DFT results

HSE run on monoclinic Na2CrOCl5 (space group Cm) (remark: without LO-TO splitting) finished: highest phonon wavenumber at q = 0 (without LO–TO splitting) = 1016 1/cm
GFN1-xTB (tight binding) run on hexagonal WSSe (space group P-6m2), shear strain of +2.4% between the [1-100] and [0001] directions (remark: doubtful: it relaxed to a cell whose proportions differ from the given one's by over 8%) finished: frequency of the lowest Γ-point optical mode (negative values denote imaginary frequencies) = 22.44 1/cm
r²SCAN run on InAl3P4 (space group Pmm2) finished: lattice parameter a = 3.943 Å, unit-cell parameter b = 7.898 Å, lattice parameter c = 5.577 Å, crystal density = 3.056 g cm⁻³, mean nearest-neighbour distance = 2.390 Å
GGA-PBEsol run on rhombohedral Ga4AlBN6 (space group R3), +2% uniaxial strain parallel to [0001] finished: calculated lowest direct bandgap = 2.485 eV
LDA run on WMo2S2Se4 (space group Cm) (remark: doubtful: it includes the strain energy of another functional's geometry) finished: E_f = -0.8 eV/atom
r2SCAN+SOC run on monoclinic Ga3Al2N4Sb (space group Cm) finished: average DOS within approximately ±0.2 eV of the Fermi level = 0.129 states/eV per atom
HSE run on monoclinic Ta2WCN2 (space group Pm) finished: calculated energy band gap = 0.0 eV
GGA-PBEsol run on orthorhombic Mg2PN3 (space group Cmc2_1), ε_biax = +2% in the (100) plane, all other strains zero finished: strain energy = 8.952 meV atom⁻¹, mean in-plane normal stress in the tension-positive convention = 6.618 GPa
PET-MAD-S 1.6 (machine-learned potential) run on cubic Cu3AsS4 (space group P-43m), ε_biax = +3% in the (111) plane, all other strains zero (remark: without LO-TO splitting) finished: highest phonon wavenumber at q = 0 (without LO–TO splitting) = 297 1/cm
HSE06+D3(BJ) run on triclinic GaBr2I (space group P-1), P = 2 GPa finished: frequency of the lowest Γ-point optical mode (negative values denote imaginary frequencies) = 40.82 1/cm
LDA run on orthorhombic Ta2NbCo6Ga3 (space group Immm) finished: average DOS within approximately ±0.4 eV of the Fermi level = 0.748 states/eV per atom, electron spin polarization in an energy window around E_F = -7.33 %, max. atomic spin moment m_s = 0.830 Bohr magnetons
PET-OMat-S (machine-learned potential) run on triclinic CaMg3Ta2N6 (space group P1) finished: E_f = -1.2 eV/atom
MS-PBEl run on orthorhombic Ti3PtN (space group Pmmm) (remark: doubtful: it includes the strain energy of another functional's geometry) finished: E_f = -1.1 eV/atom
r²SCAN run on cubic Sc6BCSn2 (space group Fm-3m) finished: K_0 = 98 GPa
RPA@r2SCAN run on ZrRhPdCu (space group Pmmm) finished: E_f = -0.7 eV/atom
HSE run on scheelite-type barium tungstate (space group I4_1/a) finished: frequency of the lowest Γ-point optical mode (negative values denote imaginary frequencies) = 64.63 1/cm
MACE-MPA-0 (machine-learned potential) run on rhombohedral PtIr2Si4 (space group R-3m), P = 3 GPa finished: frequency of the lowest Γ-point optical mode (negative values denote imaginary frequencies) = 62.98 1/cm
GGA-PBEsol run on tetragonal LaCoIrGe2 (space group I-4m2) finished: ρλ perpendicular to the c-axis = 26.15 10⁻¹⁶ Ω m², out-of-plane (c-axis) ρλ product = 9.875 10⁻¹⁶ Ω m², Poisson's ratio ν_H in the Hill approximation = 0.265, v_L (polycrystal) = 4.820 km/s, v_t (polycrystal) = 2.726 km/s, Θ_D (elastic) = 347.6 K
LDA run on tetragonal SrCa2Ga (space group P4/mmm) finished: frequency of the lowest Γ-point optical mode (negative values denote imaginary frequencies) = 62.25 1/cm
r²SCAN run on Zn5Se4Te (space group I-4m2), +2% biaxial strain in the (100) plane, other dimensions held finished: frequency of the lowest Γ-point optical mode (negative values denote imaginary frequencies) = 48.84 1/cm
GGA-PBEsol run on rhombohedral Ca2STe (space group R3m) finished: V/N = 36 Å3/atom
TASK run on LiInF4 (space group Cmmm) finished: hole conductivity effective mass (directional harmonic mean) = 1.813 m0
HSE run on tetragonal WPt2In (space group P4/mmm) finished: frequency of the lowest Γ-point optical mode (negative values denote imaginary frequencies) = 76.60 1/cm
HISS run on tetragonal Y3Fe2Zn (space group P4/mmm) (remark: doubtful; without LO-TO splitting) finished: highest phonon wavenumber at q = 0 (without LO–TO splitting) = 186 1/cm